Computed values

monoclinic Zn9Hf2Sc (space group C2/m) by SevenNet-0 (machine-learned potential) (remark: without LO-TO splitting) => highest-frequency Γ mode without LO–TO splitting 273 1/cm
trigonal Ca2RaSb2 (space group P-3m1) by N12 (remark: without LO-TO splitting) => highest-frequency Γ mode without LO–TO splitting 171 1/cm
Ti4Co3 (space group P63/m) by MEAM (force field) (remark: without LO-TO splitting) => highest-frequency Γ mode without LO–TO splitting 326 1/cm
trigonal Ni2HfAs2 (space group P-3m1) by MACE-MPA-0 (machine-learned potential) (remark: without LO-TO splitting) => highest-frequency Γ mode without LO–TO splitting 258 1/cm
Ti3Pd2 (space group P4/mmm) by MACE-MPA-0 (machine-learned potential) (remark: without LO-TO splitting) => highest-frequency Γ mode without LO–TO splitting 256 1/cm
tetragonal PdCoLaSb2 (space group P4/nmm) by GGA-PBEsol (remark: without LO-TO splitting) => highest-frequency Γ mode without LO–TO splitting 265 1/cm
tetragonal Cu4PtRh (space group P4/mmm) by PET-OMat-S (machine-learned potential) (remark: without LO-TO splitting) => highest-frequency Γ mode without LO–TO splitting 245 1/cm
rhombohedral Mo3W5 (space group R32) by EAM (force field) (remark: without LO-TO splitting) => highest-frequency Γ mode without LO–TO splitting 316 1/cm
tetragonal SnSc3O (space group P4/mbm) by SevenNet-l3i5 (machine-learned potential) (remark: doubtful; without LO-TO splitting) => highest-frequency Γ mode without LO–TO splitting 377 1/cm
Cs2TeI4 (space group I4/mmm) by GGA-PBEsol (remark: without LO-TO splitting) => highest-frequency Γ mode without LO–TO splitting 134 1/cm
cubic CoMn3Si (space group P2_13) by PET-OMat-S (machine-learned potential) (remark: without LO-TO splitting) => highest-frequency Γ mode without LO–TO splitting 382 1/cm
monoclinic BiCu2Ba2S5 (space group C2/m) by PET-MAD-S 1.6 (machine-learned potential) (remark: without LO-TO splitting) => highest-frequency Γ mode without LO–TO splitting 333 1/cm
trigonal MoCrCN (space group P3m1) by PET-OMat-S (machine-learned potential) (remark: without LO-TO splitting) => highest-frequency Γ mode without LO–TO splitting 632 1/cm
tetragonal Ag4Ti (space group I4/m) by EAM (force field) (remark: without LO-TO splitting) => highest-frequency Γ mode without LO–TO splitting 212 1/cm
tetragonal Ga6Ir4Y (space group I-42m) by PET-OMAD-S (machine-learned potential) (remark: without LO-TO splitting) => highest-frequency Γ mode without LO–TO splitting 283 1/cm
rhombohedral Bi2CdK4 (space group R-3m) by GGA-PBEsol (remark: without LO-TO splitting) => highest-frequency Γ mode without LO–TO splitting 193 1/cm
monoclinic CoBa2N2 (space group C2/m) by GGA-PBEsol (remark: without LO-TO splitting) => highest-frequency Γ mode without LO–TO splitting 695 1/cm
monoclinic TaScO4 (space group P2/m) by MACE-MPA-0+D3(BJ) (machine-learned potential) (remark: without LO-TO splitting) => highest-frequency Γ mode without LO–TO splitting 699 1/cm
rhombohedral HgCd4S4Se (space group R3m) by PET-OMAD-S (machine-learned potential) (remark: without LO-TO splitting) => highest-frequency Γ mode without LO–TO splitting 289 1/cm
hexagonal V3Ag2S6Se (space group P-62m) by SevenNet-0 (machine-learned potential) (remark: without LO-TO splitting) => highest-frequency Γ mode without LO–TO splitting 400 1/cm
tetragonal Zn4Cu4Ca (space group I4/m) by GGA-PBEsol (remark: without LO-TO splitting) => highest-frequency Γ mode without LO–TO splitting 286 1/cm
orthorhombic ZnCa2O3 (space group Cmc2_1) by SevenNet-l3i5+D3(BJ) (machine-learned potential) (remark: without LO-TO splitting) => highest-frequency Γ mode without LO–TO splitting 523 1/cm
tetragonal IrTi2 (space group I4/mmm) by PET-OMat-S (machine-learned potential) (remark: without LO-TO splitting) => highest-frequency Γ mode without LO–TO splitting 352 1/cm
W8Ru (space group I4/mmm) by GGA-PBEsol (remark: without LO-TO splitting) => highest-frequency Γ mode without LO–TO splitting 199 1/cm